First-principles data

- amorphous SiO2 with 4.1 Si-CH3 per nm², C atom (in a molecule with no bond to the surface; bonded to 3 H and C; one of 4 alike) of intact adsorbed SiH2(NEt2)2, coverage 0.69 per nm²: r2SCAN ΔSCF on r2SCAN+rVV10 geometries (remark: its lab check passed, but had no case like this; one small patch, and a learned potential made the glass) C 1s core ionization energy (relative to the vacuum level of the surface with no adsorbate, calibrated using one experimental peak) 289.10 eV
- w-GaN:Lu with Lu at 8.33% of cation sites, (0001) film at -2% biaxial strain, one quasi-random Ga44Lu4N48 cell, uniform polarization reversal through the layered hexagonal structure: PBEsol (remark: the same calculation in r2SCAN+rVV10 missed its lab check; real films switch at far lower fields) intrinsic switching field from the maximum slope of the energy path, forward 48.0 MV/cm, theoretical intrinsic coercivity from the steepest slope of the polarization-reversal path, backward 49.0 MV/cm
- the gas-phase reaction SeCl2 + H2O → SeCl(OH) + HCl: transition-state theory on PBE0-D3(BJ) (remark: not checked against measurements; the barrier from the reactants' complex may be much higher) log10 of the pseudo-first-order rate constant in s⁻¹ at 100 Pa of co-reactant and 200 °C -5.9, log10 of the pseudo-first-order rate constant in s⁻¹ at 100 Pa of co-reactant and 300 °C -4.4, log10 of the pseudo-first-order rate constant in s⁻¹ at 100 Pa of co-reactant and 400 °C -3.4
- hydroxylated bixbyite In2O3(111) (3.4 bridging OH nm⁻²) after exchange of 2.3 OH nm⁻² for Cl, 1.78 nm² cell: r2SCAN+rVV10 no. of broken back bonds (whole cell) 0.0
- MgO (Fm-3m), N_{i} migration, path: the lowest for long-range travel, charge -1: PBEsol (remark: not checked against measurements) E_mig 1.22 eV
- amorphous InGaZnO4 (a-InGaZnO4), In atom (bonded to 5 O; 3.93 Å from the defect) at an O vacancy (charge 0; the missing O was bonded to 1 In, 1 Ga and 2 Zn; nearest metals In at 1.7 Å, Ga at 1.7 Å, Zn at 2.4 Å, Zn at 2.8 Å and In at 3.6 Å): LAK on r2SCAN geometries (remark: such values missed their lab check, which had only other elements; a learned potential made the glass; the sign means little, as η is near 1) ¹¹⁵In NQCC (C_Q) 159 MHz
- amorphous In-Ga-Zn oxide (In:Ga:Zn = 2:1:2), O atom (of a hydroxyl; neighbours Zn at 2.08 Å (which has 5 O), In at 2.29 Å (4 O); H at 0.967 Å; 0.97 Å from the defect) at interstitial H (charge -1; as a hydroxyl; nearest metals Zn at 2.5 Å, In at 2.7 Å, Ga at 2.7 Å, Ga at 2.9 Å and Ga at 3.0 Å): r2SCAN (remark: such values missed their lab check; a learned potential made the glass; it may ionize in a larger cell; metals trap two of the electrons, and in HSE06 such forms are almost never as stable as charge +1; includes a lasting rearrangement of the glass) ¹⁷O quadrupolar coupling constant C_Q -6.88 MHz, electric field gradient asymmetry parameter 0.30
- Si(110), with one H on each top Si atom, etch step (*Si)(*SiH)SiF2 + H2O2(g) → (*Si)SiF2(OH) + *SiH(OH) (H2O2 breaking the Si-Si chain bond; once the site has reacted with 1 HF), 1.25 nm² cell: r2SCAN+rVV10 change in outward dipole moment per cell after the reaction step and removal of any gaseous product, relative to the surface before the step 0.13 e Å
- biaxially strained (−3.0%) clean Si(001)-(2×1), reaction Ga (second layer) + Si (top layer) → Ga (top layer) + Si (second layer) (direct exchange between the top two layers; the two bonded atoms swap places directly, with no adatom or vacancy to help), 2.22 nm² cell: RPBE//r2SCAN+rVV10 (remark: not checked against measurements) ΔE‡ (from an intermediate) 0.65 eV, activation energy of the reverse reaction 1.37 eV
- 2H-MoS2 (P63/mmc), O on S's site next to Ta on Mo's site, 2H polytype, at the measured lattice, charge -1, Cs symmetry, atom: the defect's O, with 1 Ta and 2 Mo as neighbours: r2SCAN largest wavenumber from the one-atom partial Hessian (rest of the lattice frozen) 524 1/cm, Einstein wavenumber along the intermediate principal axis (all other atoms fixed) 477 1/cm, lowest principal Einstein frequency of the atom with the rest of the lattice held fixed 465 1/cm
- ordered Hf0.5Zr0.5O2 (P-1), Fe interstitial, an ordered alloy: r2SCAN nearest-neighbour distance dNN of Fe (neighbour: O), charge +4 1.80 angstrom, nearest-neighbour distance dNN of Fe (neighbour: O), charge +3 1.82 angstrom, nearest-neighbour distance dNN of Fe (neighbour: O), charge 0 1.97 angstrom, nearest-neighbour distance dNN of Fe (neighbour: O), charge -1 1.93 angstrom, nearest-neighbour distance dNN of Fe (neighbour: O), charge -2 1.93 angstrom
- fluorinated α-Al2O3(0001), with 15.3 bridging F per nm², band of the antisymmetric Al-F stretch of F bonded to two Al (mixed with the skeletal bend at Al bonded to three F and three O; the higher in wavenumber of 2 such; one mode per cell), 1.4 nm² cell: rev-vdW-DF2 (remark: such values missed their lab check in r2SCAN+rVV10) band position (harmonic approximation) 565 1/cm